DFT results

hybrid DFT (HSE06) gives the (001) surface of perovskite YGaO3 (Pnma) (7.9 Å film) a surface energy of 1.4 J/m2. DFT (LDA) predicts that C incorporated on the Si sublattice (C_{Si}) (site 9 of 10) in SnGeSi10 (P3m1) (on 1 of 40 sublattice sites) (remark: doubtful: it includes the strain energy of another functional's geometry) has a substitution energy of 2.2 eV. DFT (r2SCAN) predicts that B incorporated on the Ga sublattice (B_{Ga}) (5-fold site) in Ga2GeO5 (Pnnm) (on 1 of 8 sublattice sites) (remark: doubtful: a label or description may not fit the structure that was computed) has a mean distance from the doped site to its 5 nearest neighbours of 1.741 Å. r2SCAN+D3(BJ) gives an ultrathin sheet of tetragonal bismuth chloride oxide (P4/nmm) (layer count 1) a formation energy of -1.4 eV/atom. DFT (r2SCAN) predicts that FeCo3Ni3 (R3m) has a density of states within about 0.2 eV of the Fermi level of 0.985 states/eV per atom, a spin polarisation near the Fermi level of -72.72 % and a largest spin moment on one atom of 2.874 μB. MS1 predicts that Ca incorporated on the K sublattice (Ca_{K}) (14-fold site) in K5PdO2I (P4/mmm) (on 1 of 20 sublattice sites) (remark: doubtful: it includes the strain energy of another functional's geometry) has a substitution energy of -0.2 eV. HSE06+D3(BJ) predicts that a sheet of VSn2S5Se (Cm) (2 layers) has a net magnetic moment of 0.1 μB/atom. DFT (r2SCAN) predicts that a neutral Ga monovacancy (V_{Ga}) (14-fold site) in ScCoGa3 (Pm-3m) (30-atom cell, chemical potentials of the pure elements) has a formation energy of 0.7 eV. hybrid DFT (HSE06) gives Ag incorporated on the Cu sublattice (Ag_{Cu}) (8-fold site) in YCu3Ga2 (Cmmm) (on 1 of 18 sublattice sites) a substitution energy of 0.4 eV. DFT (r2SCAN) gives the (001) surface of LaScIn (P4/nmm) (7.8 Å film) a work function of 2.5 eV. HISS predicts that Ta6Al7(10-11) (R-3m) (13.1 Å slab) (remark: doubtful: it includes the strain energy of another functional's geometry) has a surface energy of 2.2 J/m2. HSE06+D3 gives AgAuB2O4 (C2) a density of 6.303 g/cm³, a mean distance to the nearest neighbour of 1.627 Å, a lattice constant a of 6.020 Å, a lattice constant b of 8.962 Å, a lattice constant c of 4.048 Å and a β of the conventional cell of 109.6 °. rVV10 gives V substituting for Hf in Hf2ZrTiSe8 (C2/m) (1 in 8) a substitution energy of 2.3 eV. DFT (r2SCAN) predicts that PtAg2Cu3(11-20) (R3m) (6.8 Å slab) has a density of states within about 0.2 eV of the Fermi level of 0.365 states/eV per atom. r2SCAN+rVV10 predicts that the neutral Au self-interstitial (Au_{i}) in CaNi4Au8 (C2/m) (26-atom cell, chemical potentials of the pure elements) (remark: doubtful: it includes the strain energy of another functional's geometry) has a formation energy of 1.9 eV. DFT (LDA) gives Fe substituting for Rh in V6RhPt (Pm-3) (1 in 4) (remark: doubtful: it includes the strain energy of another functional's geometry) a substitution energy of 0.3 eV. hybrid DFT (HSE06) predicts that Sn incorporated on the vanadium sublattice (Sn_{V}) in MgCo2V2O8 (C2/m) (on 1 of 4 sublattice sites) has a theoretical gap between filled and empty levels of 1.354 eV, a net spin moment of the cell of 13 μB and a largest spin moment on one atom of 2.935 μB. r2SCAN+SOC gives a neutral Ti vacancy (site 2 of 2) in Zr4Ti3N7 (P-1) (28-atom cell, from the pure elements) (remark: doubtful: it includes the strain energy of another functional's geometry) a formation energy of 2.9 eV. vdW-DF2 predicts that C substituting for N (site 1 of 2) in Hf2ZrN2 (R3m) (1 in 14) (remark: doubtful: it includes the strain energy of another functional's geometry) has a substitution energy of 1.3 eV. DFT-PBEsol gives Fe3Ni4(110) (Immm) (10.1 Å slab) a work function of 5.1 eV. MACE-MPA-0 (machine-learned potential) predicts that Zr3GaN (Cmcm) has an elastic Debye temperature of 426.3 K. DFT (r2SCAN) predicts that a neutral Ru monovacancy (V_{Ru}) in Ti5Ru4Cu (P4/m) (supercell size: 30 atoms) has a density of states within about 0.4 eV of the Fermi level of 0.633 states/eV per atom. r2SCAN+D3(BJ) predicts that Cu incorporated on the Al sublattice (Cu_{Al}) (site 2 of 2) in SrAl4O7 (strontium dialuminate) (C2/c) (on 1 of 16 sublattice sites) has a net spin moment of the cell of 2 μB and a largest spin moment on one atom of 0.988 μB. HSEsol gives Nb6Si5 (C2/c) a density of states within about 0.4 eV of the Fermi level of 0.412 states/eV per atom.